HSE06 run on CsH4MnO2F4 (C2/c), neutral H vacancy defect (site 2 of 2), 24-atom simulation cell finished: computed energy gap between occupied and unoccupied states = 3.352 eV, net magnetic moment of the simulation cell (spin only) = 7 Bohr magnetons, largest local spin magnetic moment μ_spin = 3.761 Bohr magnetons
PBEsol+U run on Mg6CdZnS8 (P4/mmm) finished: computed energy gap between occupied and unoccupied states = 0.179 eV
HSE06 run on PdGeS3, In replacing Pd in a sheet, 1 out of 4 finished: computed energy gap between occupied and unoccupied states = 0.000 eV
PBEsol run on InGa2AlSb4 (P-4m2), neutral Ga vacancy, 32-atom cell finished: computed energy gap between occupied and unoccupied states = 0.000 eV
HSE06 run on hexagonal InGaO3 (P63/mmc), Ni substituting for Ga, 1 in 8 finished: computed energy gap between occupied and unoccupied states = 1.653 eV, net magnetic moment of the simulation cell (spin only) = 1 Bohr magnetons, largest local spin magnetic moment μ_spin = 0.913 Bohr magnetons
HSE06 run on Ga4AlP2Sb3 (Cm), Se substituting for P (next to 1 Al and 3 Ga), 1 in 6 finished: computed energy gap between occupied and unoccupied states = 0.000 eV
r2SCAN0 run on c-Zr3N4 (I-43d), Gd substituting for Zr, 1 in 12 finished: computed energy gap between occupied and unoccupied states = 0.000 eV
rVV10 run on HfSn3S3Se5 (P3m1), Bi substituting for Sn (site 1 of 3), 1 in 9 finished: computed energy gap between occupied and unoccupied states = 0.000 eV
OFR2 run on Pb4Sn2S3Se3 (P1), In replacing Sn (next to 2 S and 4 Se), 1 out of 4 finished: computed energy gap between occupied and unoccupied states = 0.000 eV
HSEsol run on Bi3Te2S (P-3m1), Nb substituting for Bi (next to 3 S), 1 in 18 finished: computed energy gap between occupied and unoccupied states = 0.089 eV, net magnetic moment of the simulation cell (spin only) = 2 Bohr magnetons, largest local spin magnetic moment μ_spin = 0.983 Bohr magnetons
PBEsol run on Cd2Zn3S3Se2 (R3m), Al substituting for Cd (next to 4 S), 25% Al finished: computed energy gap between occupied and unoccupied states = 0.000 eV
PBEsol0 run on pseudobrookite-type FeTi2O5, neutral O vacancy defect (next to 2 Fe and 2 Ti), 48-atom simulation cell finished: computed energy gap between occupied and unoccupied states = 0.579 eV, largest local spin magnetic moment μ_spin = 3.529 Bohr magnetons
GFN1-xTB (tight binding) run on Si4C (C2), neutral Si vacancy defect (site 2 of 5), 40-atom simulation cell finished: computed energy gap between occupied and unoccupied states = 0.143 eV
r2SCAN run on W2Mo2S5Te3 (P3m1) finished: computed energy gap between occupied and unoccupied states = 0.018 eV
LDA run on CaMnCl6 (C2), neutral Cl vacancy (site 2 of 3), 32-atom cell finished: computed energy gap between occupied and unoccupied states = 0.343 eV
PBEsol run on BeCu2GeTe4 (I-4) finished: computed energy gap between occupied and unoccupied states = 0.000 eV
HSE06 run on SrBi2O4 (C2/m), Pd replacing Bi (site 2 of 2), dopant: Pd, 25% finished: computed energy gap between occupied and unoccupied states = 0.781 eV, net magnetic moment of the simulation cell (spin only) = 1 Bohr magnetons, largest local spin magnetic moment μ_spin = 0.406 Bohr magnetons
MS-PBEl run on BaSi2 (P4_332), N replacing Si, 1 out of 32 finished: computed energy gap between occupied and unoccupied states = 0.000 eV
HSE06 run on In6Al2P7Sb (R3m), Pb substituting for In (site 2 of 6), 1 in 18 finished: computed energy gap between occupied and unoccupied states = 0.000 eV
DD-RSH-CAM run on LaGe2TaO8 (I-4), In replacing Ge (site 1 of 2), 1 out of 4 finished: computed energy gap between occupied and unoccupied states = 4.059 eV, net magnetic moment of the simulation cell (spin only) = 1 Bohr magnetons, largest local spin magnetic moment μ_spin = 0.769 Bohr magnetons
HSE06 run on B6PAs3Sb2 (P3m1), neutral As vacancy defect (site 3 of 3), 48-atom simulation cell finished: computed energy gap between occupied and unoccupied states = 0.000 eV
HSE06 run on ordered Ba0.8Sr0.2Te (R-3m), neutral interstitial F, 30-atom simulation cell finished: computed energy gap between occupied and unoccupied states = 0.000 eV
BEEF-vdW run on PtPd12Sn3 (P4/mmm) finished: computed energy gap between occupied and unoccupied states = 0.000 eV
DD-r2SCANH run on YCu3Se3 (R-3), Ni replacing Cu, 1 out of 12 finished: computed energy gap between occupied and unoccupied states = 1.614 eV, net magnetic moment of the simulation cell (spin only) = 1 Bohr magnetons, largest local spin magnetic moment μ_spin = 0.943 Bohr magnetons
mBEEF run on cubic Mg3N2, Br replacing N (site 2 of 2), 1 out of 16 finished: computed energy gap between occupied and unoccupied states = 0.000 eV
r2SCAN+rVV10 run on SrFe2OSe2 (Pmmn), Ca substituting for Sr, 1 in 4 (remark: not the ground state) finished: computed energy gap between occupied and unoccupied states = 0.000 eV
r2SCAN run on Ca3CuRhO6 (C2/c), neutral interstitial Li, 44-atom simulation cell finished: computed energy gap between occupied and unoccupied states = 0.000 eV
optB88-vdW run on ordered In0.125Ga0.875Sb (Pmm2), neutral Sb vacancy defect (site 2 of 6), 32-atom simulation cell finished: computed energy gap between occupied and unoccupied states = 0.000 eV
HSE06 run on cubic SrTiO3 (Pm-3m), Ir replacing Ti, 1 out of 8 finished: computed energy gap between occupied and unoccupied states = 0.892 eV, net magnetic moment of the simulation cell (spin only) = 1 Bohr magnetons, largest local spin magnetic moment μ_spin = 0.670 Bohr magnetons
HSE06 run on K2AuAsS4 (P2_1/m), neutral S antisite on the Au site, 32-atom simulation cell finished: computed energy gap between occupied and unoccupied states = 1.373 eV, net magnetic moment of the simulation cell (spin only) = 1 Bohr magnetons, largest local spin magnetic moment μ_spin = 0.307 Bohr magnetons
PBEsol run on Sc3Al3SiN5 (Cm), middle pair finished: computed energy gap between occupied and unoccupied states = 0.000 eV
LDA run on ordered Cd0.75Hg0.25Se (Pmn2_1), Ga replacing Hg, 1 out of 4 finished: computed energy gap between occupied and unoccupied states = 0.000 eV